Calculations on Hᵢ in LaNi₄B in No. 191 with DFT (r2SCAN) yield a binding energy of one added H atom of 0.31 eV, a volume that one added H atom takes up of 2.5 Å³ and a change of the cell's net moment with one H atom added of 0.00 μB.

Calculations on Ir3ZnB2 in P42/mmc with DFT (r2SCAN) yield an energy of formation of -0.29 eV per atom.

Calculations on SnS with 10% SnSe, doped with 10^18.5 cm⁻³ Na, grown at 300 °C with anion share 0.85 with VASP (PBEsol with hybrid band edges) (remark: in holes, at the solubility limit) yield a log10 of the doping limit per cm³ of 19.60.

Calculations on wolframite-type ScTaO₄ in No. 13 (pair: Sc Ta) with PET-MAD, in a cluster expansion on structures that the potential relaxed and DFT didn't yield a disordering temperature by a learned potential's cluster expansion of 1770 K, a temperature of full disorder by a learned potential's cluster expansion of 1990 K, a share of antisites at 1000 K by a learned potential's cluster expansion of 0.1 % and an ordering energy by a learned potential's cluster expansion of 47 meV per atom.

With r2SCAN+rVV10, we obtain for Ag2CdCl4 in Fd-3m a calculated least direct gap of 2.03 eV.

Calculations on LaPd₂Si in No. 62 with DFT (r2SCAN) yield an energy of formation of -0.94 eV per atom.

With DFT (r2SCAN), we obtain for RhIrB2 in P-6m2 an energy of formation of -0.34 eV per atom.

Calculations on silicon grown at 400 °C under a hydrogen partial pressure of 10^−3.5 bar with aluminum and antimony concentrations of 10^16 and 10^18.1 cm⁻³ respectively with VASP (PBEsol with hybrid band edges) yield a log10 of the holes per cm³ of 3.112, an acceptor level of 0.0327 eV, a log10 of the solubility per cm³ of 14.07 and a supersaturation of 0.382 eV.